First-principles data

When SF4 adsorbed on the clean TiN(100) surface (coverage 0.86 per nm², reacted: split into SF (on Ti) and 3 × F (on Ti), 3 S-F bonds opened) is calculated with r2SCAN+rVV10, the total Bader charge on the initial adsorbate atoms is -2.51 e and the Φ(with adsorbate) − Φ(without adsorbate) is 2.09 eV.
We ran r2SCAN+rVV10 on Me3Ga adsorbed on adsorbate-free Pd(111) (coverage 0.95 per nm², reacted: split into GaCH3 (on Pd) and 2 × CH3 (on Pd), 2 Ga-C bonds opened) and found that its total Bader charge on the initial adsorbate atoms is 0.46 e and its Φ(with adsorbate) − Φ(without adsorbate) is -0.73 eV.
When FNO adsorbed on bare Cu(111) (coverage 1.14 per nm², reacted: split into F (on Cu) and NO (on Cu), 1 F-N bond opened) is calculated with r2SCAN+rVV10, the total Bader charge on the initial adsorbate atoms is -1.27 e and the Φ(with adsorbate) − Φ(without adsorbate) is 0.33 eV.
When HCl adsorbed on bare rutile SnO2(110) (coverage 0.78 per nm², reacted: split into Cl (on Sn) and H (on O), 1 Cl-H bond opened) is calculated with r2SCAN+rVV10, the total Bader charge on the initial adsorbate atoms is 0.02 e and the ΔE_vac on adsorption is 0.00 eV.
We ran r2SCAN+rVV10 on GaMe3 adsorbed on bare Si0.5Ge0.5(100), with buckled dimers (p(2×2)) (coverage 0.82 per nm², reacted: split into GaC2H6 (on Ge) and CH3 (on Si), 1 Ga-C bond opened) (remark: one random arrangement of the alloy) and found that its total Bader charge on the initial adsorbate atoms is -0.44 e and its ΔE_vac on adsorption is -0.54 eV.
We ran r2SCAN+rVV10 on Br2 adsorbed on the clean Ir(111) surface (coverage 0.98 per nm², reacted: split into 2 × Br (on Ir), 1 Br-Br bond opened) and found that its total Bader charge on the initial adsorbate atoms is -0.45 e and its Φ(with adsorbate) − Φ(without adsorbate) is -0.60 eV.
When SiH4 adsorbed on the clean Pt(111) surface (coverage 0.94 per nm², reacted: split into SiH (on Pt) and 3 × H (on Pt), 3 Si-H bonds opened) is calculated with r2SCAN+rVV10, the total Bader charge on the initial adsorbate atoms is 1.46 e and the Φ(with adsorbate) − Φ(without adsorbate) is -0.51 eV.
We ran r2SCAN+rVV10 on F2 adsorbed on the amorphous HfO2 surface carrying 6.7 OH per square nanometre (coverage 0.84 per nm², reacted: split into 2 × F (on Hf), 1 F-F bond opened) (remark: one small patch, and a learned potential made the glass) and found that its total Bader charge on the initial adsorbate atoms is -1.54 e and its ΔE_vac on adsorption is 0.56 eV.
When SiH4 adsorbed on the clean Ni(100) surface (coverage 1.04 per nm², reacted: split into SiH (on Ni) and 3 × H (on Ni), 3 Si-H bonds opened) is calculated with r2SCAN+rVV10, the total Bader charge on the initial adsorbate atoms is -0.19 e, the Φ(with adsorbate) − Φ(without adsorbate) is -0.09 eV and the adsorbate spin magnetic moment from Hirshfeld partitioning (absolute value) is 0.14 Bohr magnetons.
We ran r2SCAN+rVV10 on HCl on GaAs(110) with every top Ga capped by one OH and every top As capped by one H (coverage 0.74 per nm², reacted: split into Cl (on Ga) and OH2 (with OH from the surface, unbound), 1 Cl-H bond opened) (remark: the surface is metastable, as it has a lower form) and found that its total Bader charge on the initial adsorbate atoms is -0.07 e and its ΔE_vac on adsorption is 0.02 eV.